Computed values

Bi5Sn2Ba4(001) (No. 10) | r2SCAN+rVV10 | work function 3.58 eV